First-principles data

DFT-PBEsol predicts that a (100)-cut slab of GaAu5Ba2 (about 10 Å thick (on the ordered crystal's own axes), with Zn for the outermost Au) has a density of states within about 0.2 eV of the Fermi level of 0.549 states/eV per atom.
DFT-HSE06 predicts that GaIrFeTi (space group F-43m) has a computed band gap of 1.34 eV.
SCAN+rVV10 gives substitutional Hg on the Zn site (HgZn) in ordered Hf0.5Ti0.5Zn (space group Fm-3m) (1 in 16) a density of states within about 0.4 eV of the Fermi level of 0.581 states/eV per atom.
DFT-r2SCAN gives a neutral Al monovacancy (VAl) (7-fold site) in Al7Cu2Y2Ca (space group C2/m) (36-atom cell) a density of states within about 0.4 eV of the Fermi level of 0.416 states/eV per atom.
DFT-HSE06 predicts that HgPb2O2Cl2 (space group C2/m) has a computed smallest direct gap of 3.730 eV.
DFT-HSE06 predicts that PtMo2C(10-10) surface (space group P-3m1) (7.5 Å film) has a work function of 4.25 eV.
PET-MAD-S 1.6 (machine-learned potential) predicts that Ta4GaTe3SeS4 (space group R3m) has a volume of 24.1 Å³ per atom.
rVV10 gives Sb2S2Te (space group R3m) a formation energy of -0.28 eV per atom.
DFT-HSE06 predicts that ZrHfCTe(11-20) surface (space group P-3m1) (5.2 Å film) (remark: doubtful: it includes the strain energy of another functional's geometry) has a surface energy of 1.73 J/m².
vdW-DF-cx gives the (001) surface of NbO2 (space group P21/c) (7.6 Å film) a work function of 4.78 eV.
DFT-HSE06 predicts that Cd3S2Se (space group C2/c) has a computed band gap of 0.74 eV.
DFT-HSE06 gives γ-tellurium(IV) oxide(100) surface (space group P212121) (10.7 Å film) an ionization energy of 7.41 eV.
DFT-PBEsol predicts that V6HfGe6(10-11) surface (space group P6/mmm) (3.9 Å film) has a computed band gap of 0.00 eV.
DFT-r2SCAN predicts that AlGa3Sb4O16 (space group C2) (remark: doubtful) has a hole mass (harmonic mean over directions) of 2.757 m_e.
DFT (LDA) gives a nanosheet of ordered InTe0.5S0.5 (space group R3m) (2 layers) (remark: doubtful) an ionization energy of 5.89 eV.
r²SCAN+D3(BJ) predicts that a neutral S vacancy (site 1 of 2) in Pt3TeS2Se3 (space group P3m1) (36-atom cell) has a mean outward shift of the defect site's first shell of neighbours of 0.050 Å and a largest shift of a host atom of 0.149 Å.
DFT-HSE06 predicts that ordered AgGe0.5Si0.5S2(010) surface (space group Pmn21) (12.8 Å film) has an ionization energy of 6.15 eV.
DFT-HSE06 gives Al5NAs4(010) surface (space group Cm) (5.8 Å film) an ionization energy of 5.74 eV.
DFT-HSE06 predicts that Al4Co6Rh3Ag3 (space group Cm) (remark: doubtful: it includes the strain energy of another functional's geometry) has an energy of mixing from Rh3Co3Al2 and Ag3Co3Al2 in the Pm structure of 58.23 meV/atom.
HISS gives neutral Ge on the Ru site (GeRu) in NiRuCa2Ge2 (space group P-4m2) (24-atom cell) a density of states within about 0.4 eV of the Fermi level of 0.364 states/eV per atom.
DFT-PBEsol predicts that TlRbCsSb(010) surface (space group Imm2) (9.3 Å film) has an ionization energy of 2.27 eV.
DFT-HSE06 predicts that MnBaP2Se8(10-10) surface (space group P-3) (15.8 Å film) has a largest spin moment on one atom of 3.889 μB.
DFT-r2SCAN gives K4Si2As3P (space group Cm) a bulk modulus of 24 GPa.
r²SCAN+SOC predicts that the (100) surface of Au4Cu3 (space group I4/mmm) (7.3 Å film) has a work function of 4.73 eV.
BEEF-vdW gives a neutral Pt monovacancy (VPt) (next to 8 Fe and 4 Ni) in Ni3Pt2Fe3 (space group P4mm) (32-atom cell, from the pure elements) (remark: doubtful: it includes the strain energy of another functional's geometry) a formation energy of 2.26 eV.
rev-vdW-DF2 gives a neutral Hf monovacancy (VHf) (site 1 of 3) in Hf3S4Te2 (space group P3m1) (36-atom cell) (remark: doubtful: the cell, or its vacuum, may be too small for this result) a density of states within about 0.4 eV of the Fermi level of 0.203 states/eV per atom.
LDA (VWN) gives romarchite (stannous oxide) a density of states within about 0.4 eV of the Fermi level of 0.054 states/eV per atom.
DFT-r2SCAN predicts that YB2C(100) surface (space group Pbam) (10.0 Å film) has a mean distance to the nearest neighbour of 1.817 Å, a distance between the film's outermost nuclei of 9.166 Å and a shortest distance between two atoms of 1.503 Å.
DFT-r2SCAN predicts that PuAl2 (space group Fd-3m) has a largest spin moment on one atom of 5.176 μB.
DFT-r2SCAN gives a neutral Al monovacancy (VAl) (next to 4 Pt and 3 Ru) in Al4NiPt4Ru3 (space group Cm) (36-atom cell, from the pure elements) a formation energy of 3.27 eV.
DFT (LDA) gives neutral Pd on the Ag site (PdAg) in Ag2PdF6 (space group P-31m) (27-atom cell, from the pure elements) (remark: doubtful: it includes the strain energy of another functional's geometry) a formation energy of 1.25 eV.
DFT-r2SCAN gives Ag3Nb4 (space group P6/mmm) a density of 9.308 g/cm³, a mean distance to the nearest neighbour of 2.656 Å, a lattice constant a of 5.245 Å, a lattice constant c of 5.206 Å and a mean distance from Ag to its 12 nearest neighbours of 2.873 Å.